At the PET-MAD-S 1.6 (machine-learned potential) level, ordered PbS0.5Se0.5 in C2/m, #12 (ε_biax = +3% in the (001) plane) shows an E(ε) − E(0) of 13.65 meV/atom and an average in-plane stress (σ_xx + σ_yy)/2 (tensile > 0) of 2.528 GPa. According to optB88-vdW, Se1 Te1 Ti1 in Pm, #6 has an average volume per atom of 25.7 A^3/atom. According to DFT (LDA), Pb1 S1 Se1 Zn1 in P3m1, #156 (remark: doubtful) has a direction-averaged hole mass m_h (harmonic mean) of 0.537 mₑ. According to DFT-PBE, Al1 Ga2 N3 in P3m1, #156 (+1.5% (0001) biaxial strain, out-of-plane dimension fixed) has a mean nearest-neighbor separation of 1.954 Å, a d_min(Ga–first shell) of 1.975 Å and a longest center-to-vertex distance in the Ga coordination polyhedron of 1.997 Å. At the DFT-PBE level, Ba2 Nb1 O6 Ti1 in P4/mmm, #123 (uniaxial strain ε = +1% along [100]) shows an average volume per atom of 13.7 A^3/atom. According to PET-OMAD-S (machine-learned potential), Au1 Br6 Cs2 In1 in P4/mmm, #123 has a shear modulus (VRH average) of 12.47 GPa, an E_Hill of 32.87 GPa, a C11 of 61.39 GPa, a C12 of 16.78 GPa, a C13 of 17.68 GPa and a C33 of 45.97 GPa. At the DFT (LDA) level, Mo1 N2 Ti2 V1 in Imm2, #44 (uniaxial strain ε = -1% along [010]) shows a calculated band-gap energy of 0.00 eV. According to r2SCAN+rVV10, GeGa4Te7 in P-3m1 has an E_form of -0.19 eV atom⁻¹. According to DFT (LDA), a 2D sheet of S4 Sn1 Ta1 (uniaxial strain of -1.5% in the sheet plane, transverse to the shortest primitive vector) has a workfunction of 5.65 eV. At the DFT (LDA) level, a 2D sheet of S4 Se1 Sn4 Te3 shows a workfunction of 5.12 eV. According to DFT-PBEsol, ordered Hf0.5Zr0.5O2 in Pc, #7 (in the HfTiO4 lattice) has a direction-averaged hole mass m_h (harmonic mean) of 1.259 mₑ. According to HSE03, Cs1 Mo2 O8 V1 in P-3m1, #164 (at 8 GPa) has a net magnetic moment μ of 0.17 μ_B/atom. At the DFT (LDA) level, Mo1 Nb1 S6 W1 in Cm, #8 (ε_biax = -1.5% in the (010) plane) shows a near-Fermi-level density of states (DOS, window half-width ≈ 0.2 eV) of 0.325 states/eV per atom. According to DFT-PBEsol, TiCo2Nb in P4/mmm (remark: not the ground state) has a mass per unit volume of 8.030 g/cm3, a mean nearest-neighbor separation of 2.590 Å, a unit-cell parameter a of 4.235 Å, a lattice parameter c of 2.983 Å and a ⟨d_NN⟩ (Nb site, 8-fold coordination) of 2.590 Å. At the vdW-DF level, Pb1 Sn1 Te2 in P4/mmm, #123 (+1.5% strain along the [100] axis, no transverse cell relaxation) shows an E(ε) − E(0) of 1.695 meV/atom and a uniaxial stress σ (positive in tension) of 0.914 GPa. According to MACE-MPA-0 (machine-learned potential), La1 Nd1 in R-3m, #166 has a C44 of 15.80 GPa, a polycrystalline Poisson's ratio ν (Hill average) of 0.232, a polycrystalline longitudinal sound velocity of 2.826 km/s, a polycrystalline shear wave velocity of 1.669 km/s and a Debye temperature (elastic) of 166.4 K. According to MACE-MPA-0 (machine-learned potential), As2 F12 K1 Rb1 in P-1, #2 (ε_biax = +1.6% in the (001) plane) has an average volume per atom of 17.0 A^3/atom. According to DFT (r2SCAN), Fe1 O6 Sr2 Tl2 in I4/mmm, #139 has a maximum atom-resolved spin moment of 3.810 μB. According to DFT (r2SCAN), PdAu in Pm-3m (remark: doubtful: it includes the strain energy of another functional's geometry) has an E_form of -0.06 eV atom⁻¹. According to PW91, wurtzite BP (remark: doubtful: it includes the strain energy of another functional's geometry) has an E − E_ZB of 11.62 meV/atom. At the PET-MAD-S 1.6 (machine-learned potential) level, Mo4 N4 Ta3 W1 in P4mm, #99 (ε_biax = +0.75% in the (001) plane) shows an average volume per atom of 12.4 A^3/atom. According to DFT-PBEsol, Cr2 Mn1 Se4 in C2/m, #12 has a mass per unit volume of 6.059 g/cm3, a mean nearest-neighbor separation of 2.496 Å, a unit-cell parameter a of 13.02 Å, a cell parameter along the b axis of 3.622 Å, a lattice parameter c of 6.298 Å and a conventional-cell β of 118.8 deg. At the DFT-PBE level, wurtzite ZnTe in P63mc, #186 (-3% strain along the [0001] axis, no transverse cell relaxation) shows a wavenumber of the lowest-lying optical phonon at the Brillouin zone centre (negative if imaginary) of 40.33 cm⁻¹. At the GW (G₀W₀@PBE) level, GeSiO4 in I-4m2 (on the lattice of SnSiO4) shows a calculated smallest valence-to-conduction band gap at the same k-point of 4.115 eV.